Computed values

At the GGA-PBEsol level, RbCuS2 in Cmcm shows a m_e* of 0.73 m_e.
According to PW91, TaTiB4 in P6/mmm (2 + 2 superlattice) (remark: doubtful) has a DOS within ~0.4 eV of E_F of 0.216 states/eV per atom.